First-principles data

formula  space group  functional  result
AgLiCdSiSe$_{4}$  I$\bar{4}$  GGA-PBEsol  theoretical minimum direct band gap 1.214 eV
Ge$_{2}$Te$_{3}$  P1  SevenNet-l3i5 (machine-learned potential)  ΔH$_{f}$ 0.0 eV/atom